Computed values

Compound & Space group & System & Functional & Remark & Result \\
\hline
gallium monoarsenide & - & H$_\text{i}$-O$_\text{As}$ pair, net charge 0 e & r²SCAN & such values missed their lab check, which had only other elements; one k-point can split like atoms by about 0.3 eV & initial-state Ga 2p core-level binding-energy shift relative to the perfect crystal, averaged over 2 atoms 2.2 Å from the defect center 0.52 eV; Ga 2p binding energy shift relative to defect-free bulk in the initial-state approximation (single atom 2.3 Å from the defect centre) 0.51 eV; Ga 2p binding energy shift relative to defect-free bulk in the initial-state approximation (single atom 2.6 Å from the defect centre) -0.96 eV; Ga 2p binding energy shift relative to defect-free bulk in the initial-state approximation (single atom 6.2 Å from the defect centre) -0.13 eV \\
gallium mononitride & - & W$_\text{Ga}$, net charge +3 e & r²SCAN & such values missed their lab check, which had only other elements & initial-state Ga 2p core-level binding-energy shift relative to the perfect crystal, averaged over 12 atoms 3.3 Å from the defect center 1.40 eV \\
indium gallium zinc oxide & P2/m & F$_\text{i}$, net charge -1, row-wise ordering of Ga and Zn atoms & r²SCAN & such values missed their lab check, which had only other elements & Ga 2p binding energy shift relative to defect-free bulk in the initial-state approximation (single atom 2.0 Å from the defect centre) -0.50 eV; initial-state Zn 2p core-level binding-energy shift relative to the perfect crystal, averaged over 2 atoms 2.0 Å from the defect center -0.63 eV; initial-state In 3d core-level binding-energy shift relative to the perfect crystal, averaged over 3 atoms 3.0 Å from the defect center -0.17 eV \\